Formula, Space group, Method, D(E) averaged from about 0.2 eV below to about 0.2 eV above EF [states/eV per atom], Spin polarisation in the vicinity of the Fermi level [%], Largest on-site spin moment [Bohr magnetons]
Fe2PdNi2, P4/mbm, GGA-PBEsol, 0.730, -58.09, 2.796